Computed values

Formula, Symmetry, Case, experimental value, Method, Remark, me* [m_0]
orthorhombic Pb₂ZrTiO₆ (lead zirconate titanate 50/50), "Amm2, No. 38", -, -, GGA-PBE, doubtful, 0.80
tetragonal BaTiO₃ (barium metatitanate), "I4/m, No. 87", -1% biaxial strain in the (001) plane, unstrained BaTiO3 (P4mm): electron mass 6.5 m_e, r²SCAN, -, 4.61
rhombohedral ordered MgS₀.₂Te₀.₈, "R3m, No. 160", -, -, LDA, -, 0.23
PbSiC2, R3m, "-3% biaxial strain in the (0001) plane, other dimensions held", -, GGA-PBE, -, 0.27